DFT results

According to RPBE, Ru(0001)-supported Fe6 cluster (unreacted with the surface) (remark: the same calculation in r2SCAN+rVV10 missed its lab check; its magnetic state differs between methods) has an energy of the heaped or upright form less the flat-lying form of 0.87 eV.

According to DFT (PBEsol), an adsorbed Cu 3-mer on clean rutile-type TiO2(110) (unreacted with the surface) (remark: the same calculation in r2SCAN+rVV10 missed its lab check; depends on the slab's thickness) has an energy of the heaped or upright form less the flat-lying form of -0.08 eV.

At the RPBE level, Cu(111)-supported Pt3 cluster (unreacted with the surface) (remark: the same calculation in r2SCAN+rVV10 missed its lab check) shows an energy of the heaped or upright form less the flat-lying form of 1.47 eV.

At the HSE06+D3(BJ)//r2SCAN+rVV10 level, palladium cluster (n = 6) on a bare monoclinic-phase HfO2(-111) substrate (unreacted with the surface) (remark: the same calculation in r2SCAN+rVV10 missed its lab check; rests on an intact structure that is metastable against reacting with the surface) shows an energy of the heaped or upright form less the flat-lying form of -0.64 eV.

According to rev-vdW-DF2, a 3-atom Mo cluster on α-cristobalite SiO2(101) with 4.9 Cl per nm² (unreacted with the surface) (remark: the same calculation in r2SCAN+rVV10 missed its lab check; rests on an intact structure that is metastable against reacting with the surface; the flat form isn't level) has an energy of the heaped or upright form less the flat-lying form of -0.12 eV.

At the DFT (PBEsol) level, the clean Ti-terminated TiN(111) surface with an adsorbed Au_2 cluster (unreacted with the surface) (remark: the same calculation in r2SCAN+rVV10 missed its lab check; the program warned about an electronic state; the slab's magnetism may be an artefact) shows an energy of the heaped or upright form less the flat-lying form of 2.65 eV.

At the rev-vdW-DF2 level, rhenium cluster (n = 6) on a bare alpha-phase Al2O3(0001) substrate (unreacted with the surface) (remark: the same calculation in r2SCAN+rVV10 missed its lab check; the flat form isn't level) shows an energy of the heaped or upright form less the flat-lying form of 0.61 eV.

According to RPBE, the TaC(100)-supported Ta_4 cluster (bare support) (unreacted with the surface) (remark: the same calculation in r2SCAN+rVV10 missed its lab check) has an energy of the heaped or upright form less the flat-lying form of 2.77 eV.

According to DFT (PBEsol), nickel cluster (n = 5) on a monolayer WSe2 support (unreacted with the surface) (remark: the same calculation in r2SCAN+rVV10 missed its lab check; rests on an intact structure that is metastable against reacting with the surface; the flat form isn't level) has an energy of the heaped or upright form less the flat-lying form of -0.69 eV.

According to rev-vdW-DF2, Ru_4 cluster on graphene (unreacted with the surface) (remark: the same calculation in r2SCAN+rVV10 missed its lab check) has an energy of the heaped or upright form less the flat-lying form of -0.15 eV.

According to r2SCAN+rVV10, a 4-atom Ag cluster on bare MgO(100) (unreacted with the surface) (remark: this method missed its lab check) has an energy of the heaped or upright form less the flat-lying form of 0.00 eV.

According to HSE06+D3(BJ)//r2SCAN+rVV10, a 4-atom Sn cluster on bare GaN(10-10) (unreacted with the surface) (remark: the same calculation in r2SCAN+rVV10 missed its lab check) has an energy of the heaped or upright form less the flat-lying form of 1.41 eV.

According to r2SCAN+rVV10, copper cluster (n = 4) on a bare alpha-phase MoO3(010) substrate (unreacted with the surface) (remark: this method missed its lab check; may include a change of the surface itself) has an energy of the heaped or upright form less the flat-lying form of -0.49 eV.

At the DFT (PBEsol) level, Sn5/H-Si(111), with one H on every top Si atom (unreacted with the surface) (remark: the same calculation in r2SCAN+rVV10 missed its lab check; rests on an intact structure that is metastable against reacting with the surface) shows an energy of the heaped or upright form less the flat-lying form of -1.15 eV.

According to DFT (PBEsol), a 5-atom Ti cluster on bare Ta-terminated θ-TaN(0001) (unreacted with the surface) (remark: the same calculation in r2SCAN+rVV10 missed its lab check) has an energy of the heaped or upright form less the flat-lying form of 1.80 eV.

According to RPBE, Ti(0001)-supported Cu5 cluster (unreacted with the surface) (remark: the same calculation in r2SCAN+rVV10 missed its lab check; a larger cell may hold a lower, longer shape; the slab's magnetism may be an artefact) has an energy of the heaped or upright form less the flat-lying form of 1.13 eV.

At the RPBE level, Ni_6 on bare β-Mo2N-type tetragonal W2N(001) (unreacted with the surface) (remark: the same calculation in r2SCAN+rVV10 missed its lab check; rests on an intact structure that is metastable against reacting with the surface; the surface is metastable, as it has a lower form; the flat form isn't level) shows an energy of the heaped or upright form less the flat-lying form of 1.89 eV.

At the r2SCAN+rVV10 level, Mo(110)-supported Sb5 cluster (unreacted with the surface) (remark: this method missed its lab check; a much lower form may have been missed; a larger cell may hold a lower, longer shape) shows an energy of the heaped or upright form less the flat-lying form of 5.45 eV.

At the DFT (PBEsol) level, a 4-atom Co cluster on bare RuO2(110) (unreacted with the surface) (remark: the same calculation in r2SCAN+rVV10 missed its lab check; the slab's magnetism may be an artefact) shows an energy of the heaped or upright form less the flat-lying form of 0.58 eV.

At the HSE06+D3(BJ)//r2SCAN+rVV10 level, manganese cluster (n = 4) on a monolayer MoS2 support (unreacted with the surface) (remark: the same calculation in r2SCAN+rVV10 missed its lab check; rests on an intact structure that is metastable against reacting with the surface; its magnetic state differs between methods) shows an energy of the heaped or upright form less the flat-lying form of 0.20 eV.

At the rev-vdW-DF2 level, supported Ag_6 cluster on bare β-phase Si3N4(0001) (unreacted with the surface) (remark: the same calculation in r2SCAN+rVV10 missed its lab check; the surface is metastable, as it has a lower form; the flat form isn't level) shows an energy of the heaped or upright form less the flat-lying form of -0.07 eV.

According to DFT (PBEsol), Ag_6 on 2D hexagonal BN (monolayer) (unreacted with the surface) (remark: the same calculation in r2SCAN+rVV10 missed its lab check) has an energy of the heaped or upright form less the flat-lying form of 0.11 eV.

At the HSE06+D3(BJ)//r2SCAN+rVV10 level, a 6-atom Cu cluster on bare GaAs(110) (unreacted with the surface) (remark: the same calculation in r2SCAN+rVV10 missed its lab check; an atom lies within the surface; a larger cell may hold a lower, longer shape; rests on an intact structure that is metastable against reacting with the surface; the flat form isn't level) shows an energy of the heaped or upright form less the flat-lying form of -0.74 eV.

At the r2SCAN+rVV10 level, a 4-atom Cu cluster on bare AlN(10-10) (unreacted with the surface) (remark: this method missed its lab check; the flat form isn't level) shows an energy of the heaped or upright form less the flat-lying form of 0.56 eV.